molybdenite (MoS₂) in P6₃/mmc, Na replacing Mo by r2SCAN+rVV10 -> Bader charge of the Na atom in charge state 0 0.81 e, Bader charge of the Na atom in charge state -3 0.81 e